Calculated properties

1. Sn3SiGe4 (Amm2), neutral Si-on-Ge antisite (site 2 of 3), 32-atom cell: LAK density of states within about 0.4 eV of the Fermi level 0.048 states/eV per atom
2. Fe6Ga (R-3m): HISS theoretical band gap 0.00 eV